Simulation summary

Task: estimate the r²SCAN+rVV10 result for the reaction O-H* + Ru(PhEt)(Et-chd) → O-Ru(PhEt)(Et-chd·H)* (Ru(PhEt)(Et-chd) = (1-ethyl-1,4-cyclohexadiene)(ethylbenzene)ruthenium) at a full inhibitor layer of bis(dimethylamino)dimethylsilane (bound by SiMe2(NMe2)2 + H* → SiC4H12N* + C2H7N; 0.7 per nm²) on SiOCH, modeled as methylated amorphous SiO2 with 2.8 Si-CH3 and 1.4 OH per nm² (1.45 nm² cell) (remark: one patch of a glass that a learned potential made; the slab may have a lower form).
Answer: interatomic distance between the reacting hydrogen and carbon atoms at the transition state 1.15 Å, interatomic distance between the reacting ruthenium and oxygen atoms at the transition state 2.78 Å, interatomic distance between the reacting oxygen and hydrogen atoms at the transition state 1.88 Å and interatomic distance between the reacting ruthenium and carbon atoms at the transition state 2.38 Å